DFT results

1. OH-terminated α-cristobalite SiO₂(101) with 4.9 single Si-OH groups per nm², band of the Hf-O stretch of O bonded to Hf and Zn (mixed with the motion of the slab's own bonds; one mode per cell) at the reacting site after the step Hf-O-H* + ZnEt2 → Hf-O-ZnEt* + C2H6 (earlier: HfCl4 binds at O-H and loses Cl as HCl, then H2O replaces the grafted group's Cl with OH, releasing HCl (three times)), 1.6 nm² surface cell: DFT (PBEsol) (remark: not checked against measurements; another conformer than in r2SCAN+rVV10; the product may have lower forms; less sure, as it couples to atoms that were held) infrared intensity (per cell, field normal to the surface) 56 km/mol